dried amorphous SiO$_2$ with strained, exposed Si sites and 1.4 free OH/nm², band of the Si-O stretch of OH bonded to Si (mixed with the motion of the slab's own bonds; one mode per cell) at the reacting site before the step O-H* + SiMe3(NMe2) → O-SiMe3* + HNMe2, 1.5 nm² cell; GGA-PBEsol (remark: such values missed their lab check in r2SCAN+rVV10; one small patch, and a learned potential made the glass); harmonic wavenumber: 937 cm-1
clean, 2×1-reconstructed (001) face of silicon, band of the Si-H stretch of SiH bonded to three Si (one mode per cell) at the reacting site after the step PH3(g) → PH2* + H* (at the two atoms of one dimer (bare Si and bare Si)), 2.4 nm² cell; rev-vdW-DF2 (remark: the product may have lower forms); harmonic wavenumber: 2086 cm-1
beta-Si3N4 (P63/m), C on Si's site next to interstitial O, charge -2, C1 symmetry, local vibrational mode: the 2nd highest of 2 found about its light atoms; r²SCAN (remark: further local modes may be missing; may lie within the host's longitudinal optical band); harmonic wavenumber: 1136 cm-1